Computed values

With r²SCAN, we obtain for Ru4Ni3PtAl8 (space group #139) a cell volume per atom of 13 A^3/atom. With LDA, we obtain for a neutral aluminum antisite on the arsenic site (Al(As)) (next to 4 Al) in GaAl5P4As2 (space group #156) (36-atom cell, from the pure elements) (remark: doubtful: it includes the strain energy of another functional's geometry) a ΔEf of 3.6 eV.